Simulation summary

TaMoAsP (space group Imm2)
functional: r2SCAN
computed band gap: 0.00 eV

LaHTe₂ (space group P2₁/m)
functional: PBEsol
remark: doubtful
hole mass (harmonic mean over directions): 0.641 m_e

YZrSn₄ (space group F4̄3m)
functional: PET-MAD-S 1.6 (machine-learned potential)
lowest optical phonon at the zone centre (negative if imaginary): -84.16 cm⁻¹

B11 TiCu, +1.5% isotropic strain within the (110) plane
functional: EAM (force field)
remark: without LO-TO splitting
highest zone-center phonon frequency: 259 cm⁻¹